Simulation summary

r2SCAN+rVV10 gives C26H26Cu2N8O8 (space group P-1) a DOS effective mass m*_DOS (holes) of 5.9 m_0, a N_V (300 K) of 3.6e+20 cm⁻³, an energy separation to the next valence band of the same spin of 0.09 eV and an energy spacing ΔE between the α- and β-spin valence-band tops of 0.42 eV.